We ran LAK on r²SCAN geometries on an In atom (bonded to 6 O at 2.07 to 2.29 Å) in amorphous In-Zn mixed oxide with a molar In-to-Zn ratio of 2:1 (pristine, quenched model 8) (remark: such values missed their lab check, which had only other elements; a learned potential made the glass) and found that its C_Q(¹¹⁵In) is 143 MHz. We ran LAK on r²SCAN geometries on an In atom (bonded to 6 O at 2.04 to 2.25 Å) in amorphous In-Ga oxide (In:Ga = 2:1) (defect-free, quenched sample 5) (remark: such values missed their lab check, which had only other elements; a learned potential made the glass) and found that its C_Q(¹¹⁵In) is 199 MHz. When an In atom (bonded to 5 O at 2.08 to 2.20 Å) in amorphous In-Zn mixed oxide with a molar In-to-Zn ratio of 1:2 (pristine, quenched model 6) is calculated with r²SCAN with semicore states (remark: such values missed their lab check, which had only other elements; a learned potential made the glass; the sign means little, as η is near 1), the C_Q(¹¹⁵In) is 198 MHz. We ran r²SCAN with semicore states on an In atom (bonded to 7 O at 2.10 to 2.38 Å) in In₂O₃ (amorphous) (pristine, quenched model 6) (remark: such values missed their lab check, which had only other elements; a learned potential made the glass) and found that its C_Q(¹¹⁵In) is 161 MHz. We ran HSE06 on r²SCAN geometries on an In atom (bonded to 6 O; 3.56 Å from the defect) at interstitial H (charge +1; as a hydroxyl; nearest metals Zn at 2.4 Å, In at 2.5 Å, Zn at 2.7 Å, In at 2.7 Å and Ga at 3.0 Å) in a-InGaZnO (In:Ga:Zn = 2:1:3) (remark: such values missed their lab check, which had only other elements; a learned potential made the glass; includes a lasting rearrangement of the glass) and found that its C_Q(¹¹⁵In) is 303 MHz. When an In atom (bonded to 5 O; 2.53 Å from the defect) at an O vacancy (charge +2; the missing O was bonded to 2 Ga and 1 Zn; nearest metals Zn at 2.2 Å, In at 2.5 Å, Ga at 2.7 Å, Ga at 3.0 Å and Zn at 3.2 Å) in a-InGaZnO (In:Ga:Zn = 2:3:1) is calculated with LAK on r²SCAN geometries (remark: such values missed their lab check, which had only other elements; a learned potential made the glass; the sign means little, as η is near 1), the C_Q(¹¹⁵In) is -256 MHz. When an In atom (bonded to 6 O; 3.64 Å from the defect) at an O vacancy (charge +2; the missing O was bonded to 3 In and 1 Ga; nearest metals In at 2.1 Å, In at 2.2 Å, In at 2.6 Å, Ga at 2.6 Å and In at 3.6 Å) in amorphous In-Ga oxide (In:Ga = 3:1) is calculated with LAK on r²SCAN geometries (remark: such values missed their lab check, which had only other elements; a learned potential made the glass), the C_Q(¹¹⁵In) is 135 MHz. When an In atom (bonded to 5 O; 2.70 Å from the defect) at interstitial H (charge +1; as a hydroxyl; nearest metals In at 2.6 Å, Ga at 2.7 Å, In at 2.7 Å, In at 2.8 Å and In at 2.8 Å) in a-InGaZnO (In:Ga:Zn = 3:1:1) is calculated with LAK on r²SCAN geometries (remark: such values missed their lab check, which had only other elements; a learned potential made the glass), the C_Q(¹¹⁵In) is 200 MHz. When an In atom (bonded to 5 O; 3.22 Å from the defect) at interstitial H (charge -1; as H on metal; nearest metals In at 1.9 Å, In at 2.0 Å, In at 2.8 Å, Zn at 3.0 Å and In at 3.2 Å) in amorphous In-Zn mixed oxide with a molar In-to-Zn ratio of 5:1 is calculated with HSE06 on r²SCAN geometries (remark: such values missed their lab check, which had only other elements; a learned potential made the glass; usually not the lowest form at this charge; includes a lasting rearrangement of the glass), the C_Q(¹¹⁵In) is -285 MHz. When an In atom (bonded to 6 O; 2.92 Å from the defect) at an O vacancy with one H 2.6 Å away (charge -1; as H on metal; the missing O was bonded to 3 In and 1 Zn; the metals nearest to the vacant site are Ga at 1.7 Å, In at 1.7 Å, In at 2.5 Å, In at 2.9 Å and Zn at 3.2 Å) in a-InGaZnO (In:Ga:Zn = 4:1:1) is calculated with HSE06 on r²SCAN geometries (remark: such values missed their lab check, which had only other elements; a learned potential made the glass; metals trap two of the electrons, and in HSE06 such forms are almost never as stable as charge +1), the C_Q(¹¹⁵In) is 88 MHz. We ran LAK on r²SCAN geometries on an In atom (bonded to 5 O at 2.11 to 2.18 Å) in a-InGaZnO (In:Ga:Zn = 10:1:1) (pristine, quenched model 7) (remark: such values missed their lab check, which had only other elements; a learned potential made the glass) and found that its C_Q(¹¹⁵In) is 206 MHz. When an In atom (bonded to 5 O; 3.79 Å from the defect) at interstitial H (charge -1; as H on metal; nearest metals In at 1.9 Å, In at 1.9 Å, Zn at 2.3 Å, In at 2.7 Å and Ga at 3.3 Å) in a-InGaZnO (In:Ga:Zn = 3:2:1) is calculated with DFT-r2SCAN (remark: such values missed their lab check, which had only other elements; a learned potential made the glass; usually not the lowest form at this charge), the C_Q(¹¹⁵In) is -248 MHz and the electric-field-gradient (EFG) asymmetry η is 0.52. We ran HSE06 on r²SCAN geometries on an In atom (bonded to 5 O; to 6 O without the defect; 2.70 Å from the defect) at an O vacancy (charge +2; the missing O was bonded to 3 In and 1 Ga; nearest metals In at 2.4 Å, In at 2.5 Å, Ga at 2.7 Å, In at 2.7 Å and Ga at 3.2 Å) in amorphous In-Ga mixed oxide with a molar In-to-Ga ratio of 1:1 (remark: such values missed their lab check, which had only other elements; a learned potential made the glass; the structure isn't a minimum in HSE06) and found that its C_Q(¹¹⁵In) is -128 MHz. We ran LAK on r²SCAN geometries on an In atom (bonded to 6 O at 2.11 to 2.32 Å) in amorphous In-Ga mixed oxide with a molar In-to-Ga ratio of 1:5 (pristine, quenched model 4) (remark: such values missed their lab check, which had only other elements; a learned potential made the glass) and found that its C_Q(¹¹⁵In) is -215 MHz.